First-principles data

Al3 As5 Ga3 P1 (P3m1), cell parameters taken from In₃Al₃PAs₅
functional: PBE
remark: doubtful: the gap is so narrow that the bands may be crossed or inverted
calculated energy band gap: 0.09 eV

Ca1 O7 Sr2 Ti2 (I4mm)
functional: r²SCAN
calculated lowest direct band-gap energy E_dir: 2.612 eV

Cu3Al2S6 (R3)
functional: SevenNet-l3i5 (machine-learned potential)
formation energy per atom: -0.56 eV atom⁻¹

ordered Sr₀.₅Ba₀.₅HfO₃ (P4/mmm)
functional: PBE
cell length a: 4.170 angstrom
unit-cell parameter c: 8.339 angstrom
density: 7.764 g/cm3
average nearest-neighbor distance: 2.248 angstrom
minimum first-shell coordination distance d_min of Ba: 2.948 angstrom
maximum first-shell bond length around barium: 2.989 angstrom

Bi1 O3 Rb1 (Pm-3m)
functional: PBEsol
remark: without LO-TO splitting
maximum zone-center phonon frequency (no LO-TO splitting): 499 1/cm

Bi1 F4 In1 (Cmmm)
functional: SevenNet-l3i5 (machine-learned potential)
remark: without LO-TO splitting
maximum zone-center phonon frequency (no LO-TO splitting): 420 1/cm

Fe1 La2 O6 Sc1 (R-3), at a pressure of 5 GPa
functional: PBEsol
maximum local spin moment: 0.913 μ_B

C3 Ti1 V2 (P-3m1), cell parameters taken from Ta₂TiC₃
functional: WC
calculated energy band gap: 0.00 eV

ordered Ge₀.₃₇₅Si₀.₆₂₅ (Pm), -2.4% strain along [100], no Poisson relaxation
functional: PBE
E_strain: 6.381 meV per atom
uniaxial stress σ (positive in tension): -3.972 GPa

RbKRe4As4 (C2/m), +1.5% biaxial strain in the (010) plane, other dimensions held
functional: PBE
N(E) within ~0.2 eV of EF: 0.497 states/eV per atom

ordered GaP₀.₅As₀.₅ (P-4m2), cell parameters taken from Al₂PAs
functional: SevenNet-l3i5+D3(BJ) (machine-learned potential)
shear modulus (VRH average): 34.52 GPa
Young's modulus E in the Hill approximation: 89.24 GPa
elastic stiffness c11: 125.4 GPa
elastic stiffness c12: 31.48 GPa
elastic stiffness c13: 56.92 GPa
elastic stiffness c33: 104.2 GPa

O9 Pb3 Ti2 Zr1 (Pm), (010) biaxial strain, ε∥ = +1.6%, ε⊥ = 0
functional: PBE+U
remark: doubtful
hole conductivity effective mass (directional harmonic mean): 0.657 m₀

Pd1 Pt4 (C2/m), (001)-plane biaxial strain: +0.5%
functional: MACE-MPA-0 (machine-learned potential)
E_strain: 0.506 meV per atom
half-trace of the in-plane stress tensor (compression negative): 1.038 GPa

Cd1 S2 Se1 Zn2 (I-4m2), +1% strain applied along the [100] axis
functional: PBEsol
remark: without LO-TO splitting
maximum zone-center phonon frequency (no LO-TO splitting): 304 1/cm

Ag3 Bi1 S3 (R3c)
functional: MS2
hole conductivity effective mass (directional harmonic mean): 0.471 m₀

GeSiO4 (I-4)
functional: r²SCAN
remark: doubtful
hole conductivity effective mass (directional harmonic mean): 4.844 m₀